Within r²SCAN, LiRuGe (P3̄m1) is found to have a ΔHf of -0.28 eV per atom.

Within r²SCAN, Mg2TiO4 (P4122) is found to have a ΔHf of -3.16 eV per atom. Experiment gives Mg2TiO4 (Fd-3m) a formation enthalpy of -2164 kJ/mol (298 K).

BaMn(CO₃)F₂ (P6₃/m) was studied in r²SCAN+U, where its ΔHf equals -2.73 eV per atom.

LiCrSe₂ (P3̄m1) was studied in PBE, where its ΔHf equals -0.85 eV per atom.

WMoC2 (P-6m2) was studied in PBE, where its ΔHf equals -0.13 eV per atom.

Within r²SCAN+rVV10, Fe2VO5 (C2/m) is found to have a ΔHf of -2.01 eV per atom.

Within r²SCAN+U, Ag₃Mn₂F₇ (Cm) is found to have a ΔHf of -2.04 eV per atom.

Within r²SCAN, RbFeF3 (C2/m) is found to have a ΔHf of -2.66 eV per atom.

Within r²SCAN+U, Na₄FeO₂F₃ (R3̄m) is found to have a ΔHf of -2.46 eV per atom.

Within r²SCAN, EuPO₃ (P2₁/c) is found to have a ΔHf of -2.79 eV per atom.

KCuMgS₂ (I4̄m2) was studied in r²SCAN, where its ΔHf equals -1.19 eV per atom.

Si-II was studied in PBE, where its ΔHf equals 0.29 eV per atom.

Within r²SCAN, NaAg(CN)2 (C2/m) is found to have a ΔHf of -0.01 eV per atom.

MnPdAu (Imm2) was studied in r²SCAN, where its ΔHf equals -0.39 eV per atom.

CaPbFe₂O₆ (Fm3̄m) was studied in r²SCAN+rVV10, where its ΔHf equals -1.84 eV per atom.

Within r²SCAN, Rh₂CuPb (Fm3̄m) is found to have a ΔHf of -0.05 eV per atom.

Within r²SCAN+rVV10, Cu4O3 (I41/amd) is found to have a ΔHf of -0.66 eV per atom.

Within r²SCAN+U, Li₂FeF₆ (P4₂/mnm) is found to have a ΔHf of -2.62 eV per atom.

Within r²SCAN, Li13Ni2N5 (P-3m1) is found to have a ΔHf of -0.43 eV per atom.

Within r²SCAN, K₂Mg₂Si₂O₇ (P3̄1m) is found to have a ΔHf of -2.82 eV per atom.

Within r²SCAN, ZnMn₂F₆ (P4₂/mnm) is found to have a ΔHf of -2.79 eV per atom.

Within r²SCAN, AgIn5Se8 (P-42m) is found to have a ΔHf of -0.65 eV per atom.

CdPO₃ (R3̄) was studied in r²SCAN+rVV10, where its ΔHf equals -1.79 eV per atom.

Li₃CeSb₂ (P3̄m1) was studied in r²SCAN, where its ΔHf equals -1.00 eV per atom.

Within r²SCAN+U, K2ZnCoF6 (P4/mmm) is found to have a ΔHf of -2.77 eV per atom.

Within r²SCAN+rVV10, NaLuHf₂O₆ (Pmc2₁) is found to have a ΔHf of -3.60 eV per atom.

YCuGa (Imm2) was studied in r²SCAN, where its ΔHf equals -0.58 eV per atom.

Sn2(BF4)F3 (C2/m) was studied in r²SCAN+rVV10, where its ΔHf equals -2.73 eV per atom.

KTi₂Cl₆ (P3̄1m) was studied in rev-vdW-DF2, where its ΔHf equals -1.83 eV per atom.

Within r²SCAN+rVV10, SrMn₂Bi₂ (I4/mmm) is found to have a ΔHf of -0.45 eV per atom.

ZrCuAl2 (R-3m) was studied in r²SCAN, where its ΔHf equals -0.52 eV per atom.

Ti₄Ta₅C₈O₂ (P3̄m1) was studied in r²SCAN+rVV10, where its ΔHf equals -1.20 eV per atom.